First-principles data

K6CuF12 (space group R-3) by r2SCAN meta-GGA -> depth of the opposite-spin valence-band top below the VBM 0.55 eV
SrPd3Ga4 (space group P4/mmm) by r2SCAN meta-GGA -> ε_2^inter(3 eV) 5.7, ε_2^inter(5 eV) 6.0
MgZrIrPt (space group I-4m2) by r2SCAN meta-GGA -> N(E_F) 0.25 per eV per atom
SrCeGe2O7 (space group C2) by HSE06 hybrid DFT -> theoretical bandgap 4.09 eV
Y2ThRu3 (space group P-3m1) by r2SCAN meta-GGA -> reflection dip wavelength λ_dip 440 nm, reflectivity at the dip 43 %
Pb2Bi2Te4S (space group P-3m1) by r2SCAN+rVV10 -> bulk modulus B_0 35 GPa
TiAs2O7 (space group C2/c) by r2SCAN + SOC -> spin-orbit-induced spin splitting in the valence band 0.00 meV, valence-band spin-splitting coefficient α 0.00 eV Å, spin splitting of the conduction band 0.00 meV, spin-splitting coefficient α_CB 0.00 eV Å
EuRuB (space group P4/nmm) by r2SCAN+rVV10 -> principal EFG component V_zz at the Eu site -10.8 ×10²¹ V/m², asymmetry parameter η of the Eu EFG tensor 0.00, magnitude of C_Q(Eu) 236 MHz, highest zero-field quadrupole resonance frequency of the Eu nuclei 70.7 MHz, principal EFG component V_zz at the Ru site 17.1 ×10²¹ V/m², asymmetry parameter η of the Ru EFG tensor 0.00
BaAm2Si2S8 (space group Cc) by r2SCAN meta-GGA -> Am spin moment magnitude (with SOC) 5.67 μ_B, net spin moment μ_S from a spin-orbit calculation 11.68 μB per formula unit
CaPd2Al (space group Pmmn) by r2SCAN meta-GGA -> formation energy -0.79 eV per atom
LaRhAl4Si2 (space group P4/mmm) by r2SCAN meta-GGA -> ⟨q_Bader⟩(La) 1.42 e, ⟨q_Bader⟩(Rh) -4.41 e, ⟨q_Bader⟩(Al) 1.72 e, ⟨q_Bader⟩(Si) -1.94 e
Sc5Cu4Ga (space group P4/mmm) by r2SCAN meta-GGA -> number of electrons in occupied 4p states per Ga atom 2.6, centre of gravity of the occupied Ga 4p states with respect to the Fermi energy -2.46 eV
MoGa5 (space group P6322) by r2SCAN meta-GGA -> ε_2^inter(0.5 eV) 11, ε_2^inter(0.75 eV) 26, ε_2^inter(1 eV) 34, ε_2^inter(1.25 eV) 45, ε_2^inter(1.5 eV) 35, ε_2^inter(2 eV) 32
Ga8SbAs7 (space group F-43m) by r2SCAN meta-GGA -> bulk modulus B_0 69 GPa
CoIrAsO6 (space group P-31c) by r2SCAN+U -> total DOS at the Fermi energy calculated with SOC 0.12 per eV per atom
TlAg2AsS4 (space group I222) by HSE06 hybrid DFT -> theoretical smallest valence-to-conduction band separation at the same k-point 1.89 eV, theoretical band gap including spin-orbit coupling 1.63 eV, theoretical minimum direct band gap with spin-orbit coupling 1.89 eV